Calculated properties

compound; symmetry; method; result
sodium lanthanum titanate; R3, No. 146; DFT-r2SCAN; "energy above hull 23 meV/atom; cohesive energy 6.46 eV/atom; density 5.08 g/cm³"
K2SnTe4Zn; I-42m, No. 121; r2SCAN+rVV10; distance to the next valence band 0.05 eV
AgK2S4Sb; Pnn2, No. 34; r2SCAN+rVV10; "mean Bader charge (K) 0.83 e; mean Bader charge (Ag) 0.40 e; mean Bader charge (Sb) 1.63 e; mean Bader charge (S) -0.92 e"
K3Np3S8Sn; R-3m, No. 166; r2SCAN+rVV10; "plasma frequency 1.76 eV; rms Fermi velocity 3.10 ×10⁵ m/s; resistivity times mean free path 54.9 ×10⁻¹⁶ Ω m²; lowest plasma frequency 0.25 eV; highest plasma frequency 2.15 eV; resistivity times mean free path along best axis 36.9 ×10⁻¹⁶ Ω m²"